First-principles data

PBEsol + Kubo-Greenwood run on Au-Al compound AuAl₂ [Fm-3m], anti-site disordering, long-range order parameter 0.74, where 1 is ordered and 0 random, atoms at rest, averaged over directions (remark: not checked against measurements; spin-orbit coupling, which is left out, would probably raise it) finished: residual electrical resistivity = 27.1 μΩ·cm
r2SCAN ΔSCF on r2SCAN+rVV10 geometries run on (NH₂ + H)/Si(100)-(2×1) (one pair per dimer, all NH₂ on one side of the row), surface N atom (bonded to 2 H and Si, and to Hf of the adsorbate; 0.1 Å below the adsorbate-free surface's top heavy atom) beside the adsorbed product of the step N-H* + Hf(NEtMe)4 → N-Hf(NEtMe)3* + HNEtMe, coverage 0.85 per nm² (remark: its lab check passed, but had no case like this; the product may have lower forms) finished: N 1s binding energy (referenced to the vacuum level of the adsorbate-free surface, calibrated to one measured line) = 403.00 eV
LDA run on Be/Zr co-substituted wurtzite GaN with cation-site fractions of 8.33% Be and 8.33% Zr, stress-free, one quasi-random Ga40Be4Zr4N48 cell (remark: not checked against measurements) finished: clamped static relative permittivity perpendicular to the c axis = 10.66, static relative permittivity ε_r along c at constant strain = 12.70
rev-vdW-DF2//r2SCAN+rVV10 run on amorphous SiO₂ with 4.1 OH/nm², reaction O-H* + (O)2Hf(C5H5)(NMe2)* → (O)3Hf(C5H5)* + HNMe2 (later ligand exchange; following O-H* + HfCp(NMe2)3 → O-Hf(C5H5)(NMe2)2* + HNMe2 and then O-H* + O-Hf(C5H5)(NMe2)2* → (O)2Hf(C5H5)(NMe2)* + HNMe2; the grafted Hf is bonded to two O of the surface), 1.45 nm² cell (remark: r2SCAN+rVV10 missed its lab check on barriers; a lower path may exist; may be largely strain; one patch of a glass that a learned potential made) finished: energy barrier = 2.46 eV, E_b,rev referenced to the adsorbed products = 3.34 eV
optB88-vdW//rev-vdW-DF2 run on reaction Ru(cymene)* + O* → Ru* + cyclo[C(CH(CH3)2)CH(O)CHC(CH3)CHCH]* on Ru(0001), cymene: p-cymene (remark: the same calculation in rev-vdW-DF2 missed its lab check; the saddle is only one stage's, and another may be higher; DFT didn't follow the whole path) finished: E_a relative to separately adsorbed reactants = 2.19 eV
r2SCAN-D4/SMD//B3LYP-D4 with no outer waters run on aqueous conversion of [In(C2H7NO)(OH)(H2O)3]²⁺ (distorted octahedral, singlet, ligand bound by 1 alcohol OH and 1 amine N, protonated at coordinated alcohol O) to [In(C2H8NO)(OH)2(H2O)3]²⁺ (octahedral, singlet, ligand bound by 1 alcohol OH, protonated at amine N and coordinated alcohol O), balanced by liquid water; ligand, in any protonation state: ethanolamine (remark: not checked against measurements) finished: standard Gibbs energy difference (products − reactants) at 25 °C = 3.1 kJ mol⁻¹
ωB97M-V/SMD//B3LYP-D4 run on second transition state in the aqueous cleavage of the Si-Si bond of SiH2(SiH3)-SiH3 (a cluster model of silicon) by water (helped by NH3), 3 further explicit waters, etchant at 1 mol/L, associative path; at this point: Si-Si breaks finished: Si(central)–Si(leaving) Wiberg index = 0.47, partial charge on the central Si from IAO population analysis = 0.68 e, IAO charge on the leaving Si = -0.09 e
LAK on r2SCAN geometries run on non-crystalline In–Ga–Zn oxide with [In]:[Ga]:[Zn] = 1:2:1, O atom (bonded to 1 In, 1 Ga and 2 Zn at 1.90 to 2.19 Å), defect-free, quenched sample 3 (remark: such values missed their lab check; a learned potential made the glass) finished: ¹⁷O C_Q = -2.20 MHz
harmonic transition-state theory on RPBE//rev-vdW-DF2 run on reaction CoCl2* + Si* → CoCl* + SiCl* on Co/Si-terminated CoSi(100) (remark: the saddle is only one stage's, and another may be higher; the barrier may be too low, as DFT didn't follow the whole path; DFT didn't follow the whole path) finished: log10 of the site-normalized forward rate constant in s⁻¹ at unit coverages, 200 °C = 10.1, log10 of the site-normalized forward rate constant in s⁻¹ at unit coverages, 300 °C = 10.8, log10 of the site-normalized forward rate constant in s⁻¹ at unit coverages, 400 °C = 11.3
r2SCAN-D4//ωB97X-D3(BJ) run on gas-phase reaction Ru(cyclo[CHCHCHCHN])(EtCp) + Si(OH)(NH2)3 → Ru(OSi(NH2)3)(EtCp) + cyclo[CHCHCHCHNH], second reactant: a molecular model of a silanol on nitride; surface modeled: silicon nitride (remark: not checked against measurements; the new group bends back onto the metal, which a surface may not allow) finished: enthalpy of reaction at 298 K = 89.6 kJ mol⁻¹
r2SCAN+rVV10 on r2SCAN geometries run on an extra Rb atom in hydrogenated amorphous silicon nitride (SiN:H) with 20% H, charge +1, mean over cells (remark: not checked against measurements; the glass is a bond-switching model; the guest binds to a flaw of the glass in some cells; a lower path may be missing) finished: E_m for migration 10 Å away from the lowest-energy site = 2.69 eV
PBEsol run on anatase TiO₂ co-doped with 1 La substituting for Ti and 1 interstitial H per 8 formula units, lowest arrangement found, stress-free, space group P1, the ideal anatase cell's axes a ≤ b (remark: the same calculation in PBEsol on the r2SCAN+rVV10 structure missed its lab check) finished: high-frequency dielectric constant along a = 6.26, ε_∞ (E ∥ b) = 5.88, optical dielectric constant along the c axis = 5.73
a mean-field microkinetic model on optB88-vdW//rev-vdW-DF2 (worse than guessing on published processes) run on thermal ALD of Ir on Ir(111) from Ir(acac)(CO)2, then O3, doses: 10 Pa for 2 s then 100 Pa for 10 s, with 5 s purges, acac: acetylacetonate (remark: this model missed its lab check; the model has no sink for the precursor's carbon, so any that stays limits growth; saturation is unsure, as dense layers rebuild the surface; self-limited growth) finished: net Ir deposition per ALD cycle at 200 °C = 1.5 atoms/nm², net Ir deposition per ALD cycle at 300 °C = 3.7 atoms/nm²
r²SCAN run on In-Ga-O in the amorphous phase (In:Ga at. ratio 1:1), O atom (bonded to 3 In and 1 Ga at 2.09 to 2.32 Å), defect-free, quenched sample 2 (remark: such values missed their lab check; a learned potential made the glass) finished: ¹⁷O C_Q = -1.79 MHz, quadrupolar asymmetry parameter η_Q = 0.72
r2SCAN+rVV10 with HSE06 band edges run on cristobalite-like GeSe2 [I-42d], W on Ge's site (remark: a charge may not be stable; a further charge may be stable) finished: upper limit of the stable charge-state range = 2 e
PBE0-D3(BJ)//ωB97X-D3(BJ) run on process e⁻ + Zr(OH)₄ → Zr(OH)₃ + OH⁻ (dissociative attachment, gas phase) (remark: not checked against measurements) finished: minimum energy thermochemically required for the reaction at 0 K = 3.65 eV
PBEsol run on GdScO₃ with the perovskite structure, (001) film at +2% biaxial strain, space group P21/m, pseudocubic axes a ≤ b (remark: the same calculation in r2SCAN+rVV10 missed its lab check; r2SCAN+rVV10 missed a lab check of how strain shifts anatase's soft mode) finished: soft-mode frequency ω_s in the a direction = 93 cm-1, soft TO mode frequency for E ∥ b = 120 cm-1, soft-mode frequency along the c axis = 166 cm-1, fractional soft-mode contribution to ε_ion along a = 0.10, fractional soft-mode contribution to ε_ion along b = 0.50, fractional soft-mode contribution to ε_ion along c = 0.18
PBEsol ΔSCF on r2SCAN+rVV10 geometries run on clean GaAs(110) surface, C atom (bonded to H, N and C; one of 2 alike) of intact adsorbed pyridine, coverage 0.74 per nm² (remark: not checked against measurements; less sure, as electrons probably drifted into a level that the hole pulls down) finished: core-level C 1s binding-energy shift (relative to C bonded to H, N and C in gaseous pyridine) = -0.47 eV
scalar-relativistic r2SCAN run on isolated neutral S–Re atom pair, lowest electronic state found, spin-unrestricted finished: number of excess majority-spin electrons at a distance of 0.25 Å = 1, number of excess majority-spin electrons at a distance of 0.3 Å = 3, number of excess majority-spin electrons at a distance of 0.35 Å = 3, number of excess majority-spin electrons at a distance of 0.4 Å = 1, number of excess majority-spin electrons at a distance of 0.45 Å = 1, number of excess majority-spin electrons at a distance of 0.5 Å = 1
G0W0 from r2SCAN + r2SCAN relaxation energies run on cubic BAs [F-43m], substitutional Sb impurity at the B site (remark: an unsure finite-size correction; not converged with the cell's size; not checked against measurements) finished: double donor level (+1/+2) above E_v = 1.05 eV
r²SCAN run on diffusion of the Ti self-interstitial along the (101) twin boundary in C54 TiSi2, with a the shortest axis and c the longest (remark: not checked against measurements; a path might leave an antisite behind; may depend on the cell's width) finished: [010] migration barrier = 1.21 eV, lowest activation energy for migration along the boundary minus that in the bulk = -0.11 eV, migration barrier in the easiest direction minus the bulk's, plus the segregation energy = -0.07 eV
LAK on r2SCAN geometries run on amorphous Ga-Zn oxide (Ga:Zn = 5:1), Ga atom (bonded to 4 O at 1.81 to 1.88 Å), defect-free, quenched sample 2 (remark: such values missed their lab check; a learned potential made the glass) finished: ⁷¹Ga QCC (C_Q) = -16.6 MHz
TASK on r2SCAN geometries run on 4.5×10²⁰ cm⁻³ Sb-doped SiC (polytype 3C, F-43m, C-site dopant fraction 0.926%), periodic array of neutral dopants, at the undoped r2SCAN lattice, no spin-orbit coupling (remark: not checked against measurements) finished: number of conduction electrons per impurity atom = 1
r²SCAN run on Si dangling bond (backed by two Ge and one O) with added SH near the interface of HfO2/SiO2 on Si0.75Ge0.25(001) strained to Si, 0.4 Å into the Si0.75Ge0.25 from interface 4, the lower (001) face of Si0.75Ge0.25 against SiO2 (remark: one site in one model; the site was built around H, so may be tight; a lower structure may be missing; not checked against measurements) finished: free-radical SH binding energy (positive for binding), total charge 0 unchanged = 3.60 eV, binding energy (positive if bound) relative to a free SH radical (Fermi level at the VBM of Si0.75Ge0.25) = 3.60 eV, binding energy (positive if bound) relative to a free SH radical (Fermi level at mid-gap of Si0.75Ge0.25) = 3.60 eV, binding energy (positive if bound) relative to a free SH radical (Fermi level at the CBM of Si0.75Ge0.25) = 3.51 eV